DFT results

Formula & Case & Functional & Remark & log10 γ (reaction probability per gas-phase collision with the surface, no blocking by the layer, 300 °C) \\
\hline
surface reaction NH3_ads → NH2_ads + H_ads on Mo(110) with 2.7 × 10¹⁴ cm⁻² of preadsorbed CH2CHCH2 & 1.12 nm² cell & harmonic transition-state theory on optB88-vdW//rev-vdW-DF2 & the same calculation in rev-vdW-DF2 missed its lab check on clean surfaces' barriers; the barrier may be too high, as the path starts above the reactants' lowest state; any barrier to entering the layer is left out & -2.5 \\
reaction RuCp2* → Ru(Cp)* + (Cp)* on Ru(0001) precovered with 7.5 NH per nm² & 1.59 nm² cell & harmonic transition-state theory on RPBE//rev-vdW-DF2 & the barrier may be too high, as the path starts above the reactants' lowest state; DFT didn't follow the whole path; may be too fast, as any rise to the separated fragments isn't counted & -32.0 \\